DFT results

With PBEsol, we obtain for a (110) slab of MnBeB$_3$ (P2/m, no. 10) (ISPIN = 1) an E$_{surf}$ of 2.41 J m⁻². Calculations on Li$_2$Ge$_2$Te$_3$ (R-3m, no. 166) with r2SCAN yield a shear modulus of 28 GPa and an elastic modulus of 69 GPa. Calculations on ScMoC$_2$ (R-3m, no. 166) with PBEsol yield a magnetic moment of 0.00 μB/atom. Calculations on MgAl$_2$TiN$_4$ (Pmn2$_1$, no. 31) with r2SCAN, for one domain at 0 K yield an unsigned longitudinal piezoelectric modulus d in the c direction of 11.1 pC/N. Calculations on CaCuPt2O6 (Cmmm) (start: r²SCAN+U) with spin-polarised G0W0@r2SCAN+U (with r2SCAN+U's spin-orbit coupling added) yield an onset of empty d states above the conduction band bottom in r2SCAN+U-based G0W0 with spin-orbit interaction of 0.00 eV. With r2SCAN, we obtain for Sc$_2$Tc$_3$Rh (P6$_3$/mmc, no. 194) a compression modulus of 197 GPa. Calculations on InGa$_5$N$_6$ (R3, no. 146) with HSE06 yield a magnetic moment of 0.00 μB/atom. Calculations on Ir$_3$B (R-3c, no. 167) with r2SCAN, with independent particles yield an extinction coefficient κ of the film at a wavelength of 248 nm of 2.20 and a Re(ñ) of the film at 248 nm of 2.33.